transition-state theory on HSE06-D3(BJ)//r2SCAN+rVV10 with a CCSD(T) cluster correction gives the reaction N-H* + BCl3 → N-BCl2* + HCl (first ligand exchange) on α-cristobalite SiO₂(101) with NH₂ at an areal density of 4.9 × 10¹⁴ cm⁻² (lateral cell size 1.63 nm²) (remark: r2SCAN+rVV10 missed its lab check on barriers; the products lie above the transition state; the surface is metastable, as it has a lower form) a log10 of the rate constant of crossing the barrier in s⁻¹ (from the adsorbed state, 100 °C) of 2.5, a log10 of the rate constant of crossing the barrier in s⁻¹ (from the adsorbed state, 200 °C) of 4.7, a log10 of the rate constant of crossing the barrier in s⁻¹ (from the adsorbed state, 300 °C) of 6.1 and a log10 of the rate constant of crossing the barrier in s⁻¹ (from the adsorbed state, 400 °C) of 7.2.